First-principles data

Task: estimate the r2SCAN+D3(BJ) result for Sb2STeSe (space group P2/m).
Answer: formation energy -0.25 eV per atom